DFT results

* Ta3VC4 (Pm-3m), uniaxial strain ε = -0.8% along [001]: PBEsol volume 10.5 Å3/atom
* Sn4C2TeSe (P-6m2), under an applied pressure of 9 GPa: r2SCAN volume 18.6 Å3/atom
* LaMo2Si2C (P4/mmm): MACE-MPA-0 (machine-learned potential) G_H 86.98 GPa, isotropic Young's modulus in the Voigt–Reuss–Hill (VRH) scheme 224.0 GPa, C11 340.9 GPa, C12 151.2 GPa, C13 99.93 GPa, C33 238.5 GPa
* cesium lead bromide (P4/mbm), (001)-plane biaxial strain: +2.4%: PET-MAD-S 1.6 (machine-learned potential) elastic strain energy 5.182 meV/atom, average of the two in-plane principal stresses (tension taken as positive) 0.787 GPa